## K$_{2}$SnAs$_{2}$S$_{6}$ in P$\bar{3}$, trigonal
DD-r²SCANH with spin-orbit coupling results
excess of the smallest direct bandgap over the fundamental bandgap at the DD-r2SCANH level: 0.29 eV

## Li$_{2}$CuW$_{2}$O$_{8}$ in P$\bar{1}$, triclinic
PBE results
net spin moment: 0.00 μ_B/atom

## K$_{3}$NiO$_{2}$(O$_{2}$) in P$\bar{1}$, triclinic
r²SCAN+U results
mean atomic volume: 16.8 Å3/atom

## LiNbVF$_{6}$ in P4$_{2}$nm, tetragonal
r2SCAN results
heat of formation: -3.05 eV atom⁻¹

## FeRuSbO6 in P42nm
r²SCAN+U results
calculated band gap E$_{g}$: 0.80 eV

## Na$_{8}$Cd$_{3}$S$_{7}$ in Cm, monoclinic
r2SCAN results
density: 2.84 g cm⁻³
E$_{compound}$ − E$_{competing}$ phases: 74 meV/atom
atomisation energy per atom: 2.88 eV atom⁻¹

## CoThI$_{5}$Br in P1, triclinic
r²SCAN+U results
mean atomic volume: 42.0 Å3/atom

## SrPtGeSb2 in I4mm
PBEsol with the coupling to phonons results
Sommerfeld coefficient: 8.47 mJ/(mol K²)